First-principles data

[r2SCAN meta-GGA] CaLaPd4 (F-43m): imaginary dielectric function ε2 (interband only) at 3 eV = 17, imaginary dielectric function ε2 (interband only) at 5 eV = 7.5
[r2SCAN meta-GGA] Ba2IrN2 (I4/mmm): imaginary dielectric function ε2 (interband only) at 0.5 eV = 5.3, imaginary dielectric function ε2 (interband only) at 0.75 eV = 2.0, imaginary dielectric function ε2 (interband only) at 1 eV = 2.6, imaginary dielectric function ε2 (interband only) at 1.25 eV = 3.6, imaginary dielectric function ε2 (interband only) at 1.5 eV = 4.0, imaginary dielectric function ε2 (interband only) at 2 eV = 2.0
[r2SCAN meta-GGA] NbFe4Zn (F-43m): imaginary dielectric function ε2 (interband only) at 3 eV = 20, imaginary dielectric function ε2 (interband only) at 5 eV = 9.3
[r2SCAN meta-GGA] Ca2Ag4In3 (Cmce): imaginary dielectric function ε2 (interband only) at 0.5 eV = 89, imaginary dielectric function ε2 (interband only) at 0.75 eV = 61, imaginary dielectric function ε2 (interband only) at 1 eV = 50, imaginary dielectric function ε2 (interband only) at 1.25 eV = 34, imaginary dielectric function ε2 (interband only) at 1.5 eV = 19, imaginary dielectric function ε2 (interband only) at 2 eV = 11
[r2SCAN meta-GGA] LaCu2SnN (Cmcm): imaginary dielectric function ε2 (interband only) at 3 eV = 15, imaginary dielectric function ε2 (interband only) at 5 eV = 6.6
[r2SCAN+rVV10] NaAg2Cl4 (Imma): imaginary dielectric function ε2 (interband only) at 3 eV = 0.37, imaginary dielectric function ε2 (interband only) at 5 eV = 1.0
[r2SCAN meta-GGA] Y3Cu2Sn4 (C2/m): imaginary dielectric function ε2 (interband only) at 3 eV = 14, imaginary dielectric function ε2 (interband only) at 5 eV = 8.0
[r2SCAN meta-GGA] Pd2PtZn4 (Cmmm): imaginary dielectric function ε2 (interband only) at 3 eV = 8.2, imaginary dielectric function ε2 (interband only) at 5 eV = 5.5